According to r2SCAN+rVV10, a freestanding ZrO2 membrane with (112) faces and 7 cation layers, derived from the tetragonal P42/nmc polymorph (Miller indices referred to a 3.6 × 3.6 × 5.2 Å cell, clean surface) (remark: not checked against measurements; the k-mesh can miss a band edge) has an E_vac − E_CBM(bulk) averaged over both faces of 2.59 eV.

At the B2GP-PLYP-D3(BJ)//ωB97X-D3(BJ) level, the gas-phase ion-pair formation e⁻ + SnH3(SMe) → SnH3⁺ + SMe⁻ + e⁻ (remark: not checked against measurements) shows a 0 K thermochemical limit for the reaction of 8.75 eV.

According to rev-vdW-DF2, Cu in place of one Ni atom 0.7 Å below the Ni-terminated δ-Ni2Si(100) surface (axes b < a < c) has a signed vertical distance of Cu above the clean slab's top atoms of -0.41 Å, a Cu displacement from the ideal lattice site of 0.26 Å, a r(Cu–nearest Si) of 2.32 Å, a r(Cu–nearest Ni) of 2.49 Å, a net Bader charge of Cu of -0.13 e and a largest atomic displacement in the host lattice of 0.11 Å.

At the transition-state theory on ωB97M-V//PBE0-D3(BJ) level, the gas-phase reaction GeMe3Et → GeHMe3 + C2H4 (remark: not checked against measurements) shows a log10(k∞/s⁻¹) at 200 °C of -31.0, a log10(k∞/s⁻¹) at 300 °C of -23.3 and a log10(k∞/s⁻¹) at 400 °C of -17.8.

At the scalar-relativistic r2SCAN level, the zinc–barium neutral-atom pair in isolation (spin-polarized (unrestricted), lowest state found) shows a mean-square total spin ⟨S²⟩ at a distance of 0.7 Å of 2.01, a mean-square total spin ⟨S²⟩ at a distance of 0.8 Å of 2.04, a mean-square total spin ⟨S²⟩ at a distance of 0.9 Å of 2.03, a mean-square total spin ⟨S²⟩ at a distance of 1 Å of 2.02, a mean-square total spin ⟨S²⟩ at a distance of 1.1 Å of 2.02 and a mean-square total spin ⟨S²⟩ at a distance of 1.2 Å of 2.02.

At the PBEsol on HSE06 geometries level, a magnesium monovacancy (V_{Mg}) in MgO (charge +2, spin 2, about D4h symmetry, nucleus: Mg with 6 O at 2.06 to 2.11 Å, 4.74 Å from the atom with the most spin, mean of 2 alike) (remark: HSE06, which gave the structure, may spread the hole too far; not a gapped ground state in this method; the isotropic part lacks core polarization) shows a ²⁵Mg Fermi contact term a_iso of 0.34 MHz and an axial component b of the ²⁵Mg hyperfine tensor (A_∥ = A_iso + 2b) of -0.10 MHz.

According to r2SCAN+rVV10, the etch step (*Si)2SiCl2 + Cl2(g) → (*Si)SiCl3 + *SiCl (Cl2 breaking the Si-Si back bond; once the site has reacted with 1 Cl2) on dimer-reconstructed Si(100)-(2×1) surface with each dimer atom capped by one Cl (1.18 nm² slab cell) (remark: includes the strain of a crowded layer) has a length of the new Si-Cl bond in the product (shorter of two) of 2.07 Å and a length of the new Si-Cl bond in the product (longer of two) of 2.11 Å.

At the r2SCAN level, amorphous Na2Si2O5 with one added Ag atom (charge state q = +1, arithmetic mean over cells) (remark: a learned potential made the glass) shows a Bader charge of Ag at the start of migration of 0.57 e, a net spin moment at the start of migration of 0 μ_B, a NN distance of Ag (initial state, IS, of the migration path) of 2.17 Å and a strain energy of the glass in the initial state of migration of 0.94 eV.